First-principles data

compound; symmetry; theory; result
rubidium tetrafluoroborate (RbBF₄); P4/n, tetragonal; r2SCAN; "ρ_calc 3.32 g/cc; energy above the lowest-energy combination of other phases 17 meV per atom; E_coh 4.98 eV per atom"
Ce₃Sn; Pm-3m, cubic; PBE; "ρ_calc 8.07 g/cc; energy above the lowest-energy combination of other phases -56 meV per atom; E_coh 4.48 eV per atom; Fermi-level density of states 2.95 per eV per atom"
MnFeRh₂; Fm-3m, cubic; r2SCAN; "ρ_calc 9.55 g/cc; energy above the lowest-energy combination of other phases -6 meV per atom; E_coh 5.06 eV per atom; Fermi-level density of states 0.29 per eV per atom"
ordered Cs₀.₅Rb₀.₅F; Fd-3m, cubic; r2SCAN; "ρ_calc 4.31 g/cc; energy above the lowest-energy combination of other phases 6 meV per atom; E_coh 3.65 eV per atom"
Ca₂C₆S; R-3m, rhombohedral; r2SCAN+rVV10; "ρ_calc 2.56 g/cc; energy above the lowest-energy combination of other phases 9 meV per atom; E_coh 6.57 eV per atom; Fermi-level density of states 0.16 per eV per atom"
Na₃FeO₂; P4₂/mnm, tetragonal; r2SCAN; "ρ_calc 2.71 g/cc; energy above the lowest-energy combination of other phases 82 meV per atom; E_coh 3.51 eV per atom"
GdPdPt4; F-43m; r2SCAN; "ρ_calc 16.45 g/cc; energy above the lowest-energy combination of other phases -32 meV per atom; E_coh 5.88 eV per atom; Fermi-level density of states 0.54 per eV per atom"
BaPbTi2O6; Pmm2; r2SCAN; "ρ_calc 6.86 g/cc; E_coh 6.10 eV per atom"